DFT results

Q: What does HSE06 give for CuMgCsSe2 in Cmme, no. 67 (remark: doubtful)?
A: The harmonic mean of the directional hole effective masses is 1.009 m0.

Task: estimate the LDA result for CsRbLi2S2 in P4mm.
Answer: harmonic mean of the directional hole effective masses 1.030 m0

Q: What does PBEsol give for Rb2SF4Br2 in I4/mmm, no. 139 (remark: doubtful)?
A: The harmonic mean of the directional hole effective masses is 0.542 m0.

Task: estimate the r2SCAN result for KNa2BiO4 in I-42m.
Answer: harmonic mean of the directional hole effective masses 1.576 m0

Q: What does SCAN+rVV10 give for BGaAlP3 in P3m1?
A: The harmonic mean of the directional hole effective masses is 0.297 m0.

Q: What does MS2 give for KGeP in P3m1, no. 156?
A: The harmonic mean of the directional hole effective masses is 0.423 m0.

Task: estimate the rSCAN result for ordered Ga0.5Al0.5N in P3m1, no. 156 (lattice parameters set to InAlN2 values).
Answer: harmonic mean of the directional hole effective masses 0.507 m0

Task: estimate the r²SCAN+D3(BJ)-ATM result for TaS2IBr in P-1 (remark: doubtful).
Answer: harmonic mean of the directional hole effective masses 1.743 m0

Task: estimate the r²SCAN+SOC result for ZnMg5S2Te4 in P3m1, no. 156.
Answer: harmonic mean of the directional hole effective masses 0.430 m0

Q: What does WC give for SnCaTe2 in P4/mmm, no. 123 (remark: doubtful: the gap is so narrow that the bands may be inverted)?
A: The harmonic mean of the directional hole effective masses is 0.050 m0.

Q: What does r2SCAN give for AuGaSe2 in P42/m?
A: The harmonic mean of the directional hole effective masses is 0.756 m0.

Task: estimate the r2SCAN result for MgZn2CdS2Se2 in Pm.
Answer: harmonic mean of the directional hole effective masses 0.415 m0, maximum phonon frequency at Γ (simulation cell) 345.8 cm⁻¹ and E_mix (ref. MgCd3S2Se2 and MgZn3S2Se2, both Pm) -1.104 meV per atom

Q: What does PBEsol give for CsO4I in I41/amd, no. 141?
A: The harmonic mean of the directional hole effective masses is 4.154 m0 and the maximum phonon frequency at Γ (simulation cell) is 841.6 cm⁻¹.

Task: estimate the optPBE-vdW result for Zn6S5Te in Cm, no. 8.
Answer: harmonic mean of the directional hole effective masses 0.324 m0

Q: What does PBEsol give for Au2Cs3Br in Immm, no. 71?
A: The harmonic mean of the directional hole effective masses is 0.834 m0, the Voigt–Reuss–Hill shear modulus is 4.82 GPa, the E_VRH is 12.58 GPa, the Poisson's ratio νH in the Hill approximation is 0.305 and the polycrystalline longitudinal sound velocity is 1.802 km s⁻¹.

Task: estimate the PBEsol+D3(BJ) result for BaMg2SbBi in P3m1, no. 156.
Answer: harmonic mean of the directional hole effective masses 0.200 m0